Within r²SCAN-D4/SMD//B3LYP-D4, the aqueous cleavage of the Si-O bond of SiF-O at a corner of the prism Si6O9, on the edge between its two triangles, whose other corners bear H (a cluster model of SiO2) by OH⁻ (3 further explicit waters, etchant at 1 mol/L, associative path) (remark: this method missed its lab check) is found to have a ΔG of the reactant complex vs. separated reactants (25 °C) of 35.9 kJ mol⁻¹, a first transition-state free energy with respect to infinitely separated reactants (silicon–oxygen bond formation and hydrogen transfer, 25 °C) of 44.1 kJ mol⁻¹, a ΔGIM relative to the sum of the isolated reactants (adduct intermediate, T = 25 °C) of -45.5 kJ mol⁻¹, a Gibbs free energy of TS2 (Si–O bond cleavage) relative to the separated reactants at 25 °C of -4.6 kJ mol⁻¹ and a ΔGPC relative to isolated reactants (T = 25 °C) of -50.3 kJ mol⁻¹.
Within PBE0-D3(BJ)/SMD//B3LYP-D4, the B-O bond-breaking step in the etching of borosilicate glass by aqueous F⁻ (cluster model B(OH)2-OSi(OH)3) (6 further explicit waters, etchant at 1 mol/L, associative path) (remark: this method missed its lab check) is found to have a ΔG of the reactant complex vs. separated reactants (25 °C) of -3.5 kJ mol⁻¹, a Gibbs free energy of the first transition state (B-F bond formation) relative to the separated reactants at 25 °C of 26.3 kJ mol⁻¹, a ΔGIM relative to the sum of the isolated reactants (adduct intermediate, T = 25 °C) of -7.9 kJ mol⁻¹, a Gibbs free energy of TS2 (B–O bond cleavage) relative to the separated reactants at 25 °C of 46.5 kJ mol⁻¹ and a ΔGPC relative to isolated reactants (T = 25 °C) of -1.2 kJ mol⁻¹.
Within r²SCAN-D4/SMD//B3LYP-D4, the reaction of the SiO2 model cluster Si(OSiH3)3-OSiH3 with OH⁻ and N(CH3)4⁺ in water that breaks the Si–O bond (3 further explicit waters, etchant at 1 mol/L, its parts already together, associative path) (remark: this method missed its lab check) is found to have a ΔG of the reactant complex vs. separated reactants (25 °C) of 33.0 kJ mol⁻¹, a Gibbs free energy of the first transition state (Si-O bond formation) relative to the separated reactants at 25 °C of 51.2 kJ mol⁻¹, a ΔGIM relative to the sum of the isolated reactants (adduct intermediate, T = 25 °C) of 2.6 kJ mol⁻¹, a Gibbs free energy of TS2 (Si–O bond cleavage) relative to the separated reactants at 25 °C of 29.6 kJ mol⁻¹ and a ΔGPC relative to isolated reactants (T = 25 °C) of -19.2 kJ mol⁻¹.
Within LC-ωPBE-D3(BJ)/SMD//B3LYP-D4, the oxidation of the Si–H bond in the silicon cluster model Si(SiH3)3–H by aqueous H2O2 (6 further explicit waters, etchant at 1 mol/L, one-step oxidation) (remark: this method missed its lab check) is found to have a ΔG of the reactant complex vs. separated reactants (25 °C) of 31.8 kJ mol⁻¹, a G(TS) − G(separated reactants) at 25 °C for forming Si-O and H-O while breaking Si-H and O-O of 167.2 kJ mol⁻¹ and a ΔGPC relative to isolated reactants (T = 25 °C) of -371.9 kJ mol⁻¹.